DFT results

wurtzite GaN (P63mc), B on N's site, charge -1, 1 unpaired electron by HSE06 (remark: from a small supercell, whose images affect the defect strongly) → distance between B and its 2 nearest Ga neighbours 1.98 Å, longitudinal force constant ΦL(B–Ga) for the 2 Ga atoms nearest to B 10.2 eV/Å², separation between boron and its 3rd closest neighbouring gallium atom 1.98 Å, B–Ga stretching force constant for the 3rd nearest Ga atom 11.3 eV/Å², separation between boron and its 4th closest neighboring gallium atom 2.01 Å, k_stretch(B–Ga) for the 4th nearest Ga 7.9 eV/Å²